First-principles data

At the PET-OMat-S (machine-learned potential) level, GeC₃ (P4̄m2, #115) (remark: doubtful: the cell and its end members may not have kept one structure) shows an energy of mixing from Ge and C in the Fd-3m structure of 830.5 meV/atom.